Calculated properties

1. LaRhSi (space group P213): r2SCAN averaged La self-IFC 68 N/m, averaged Rh self-IFC 156 N/m, averaged Si self-IFC 164 N/m
2. full-Heusler Fe2TaAl (space group Fm-3m): r2SCAN (remark: without LO-TO splitting) maximum zone-center phonon frequency (no LO-TO splitting) 349 cm⁻¹
3. InGeSe (space group R-3m), holes: r2SCAN + spin-orbit coupling (remark: The undoped crystal's own electrons and holes change the coefficient by 10 μV/K or more up to 10¹⁸ per cm³ at 600 K and up to 10¹⁹ at 900 K, and the second set's often at heavier doping and lower temperature too. Those values hang on the gap, and on giving electrons and holes the same relaxation time. r2SCAN usually makes a gap too narrow. HSE06 gives these bands a gap of 0.72 eV) Seebeck coefficient S at T = 300 K and doping concentration 1e+18 cm⁻³ 376 uV/K, Seebeck coefficient S at T = 300 K and doping concentration 1e+19 cm⁻³ 191 uV/K, Seebeck coefficient S at T = 300 K and doping concentration 1e+20 cm⁻³ 63 uV/K
4. tetragonal MgAg₂SiSe₄ (space group I4̄2m, tetragonal), positive charge carriers (holes): HSE06 + spin-orbit coupling Seebeck coefficient S at T = 300 K and doping concentration 1e+18 cm⁻³ 594 uV/K, Seebeck coefficient S at T = 300 K and doping concentration 1e+19 cm⁻³ 400 uV/K, Seebeck coefficient S at T = 300 K and doping concentration 1e+20 cm⁻³ 219 uV/K, Seebeck coefficient S at T = 300 K and doping concentration 1e+21 cm⁻³ 72 uV/K
5. 2H-NbSe₂ (space group P6₃/mmc, hexagonal): r2SCAN+rVV10 S11 + S12 at 0 K 5.19 1/TPa, s13(0 K) -0.98 1/TPa, s33(0 K) 22.4 1/TPa
6. hexagonal Ca₃Sr₃As₄P₂ (space group P6̄2m, hexagonal): r2SCAN and r2SCAN+rVV10 ordinary index of refraction no (E ⊥ c) 2.477, refractive index nc (E ∥ c) 3.135
7. alpha-Bi₂O₅Se, Se(3d5/2) photoemission peak: HSE06 binding energy with respect to the top of the valence band 55.80 eV
8. orthorhombic In₄Ba₅Te₄S₇ (space group Imm2, orthorhombic), T = 300 K: r2SCAN+rVV10 frequency ω at which the normalized cumulative κL reaches 50% 37 cm⁻¹, frequency ω at which the normalized cumulative κL reaches 90% 89 cm⁻¹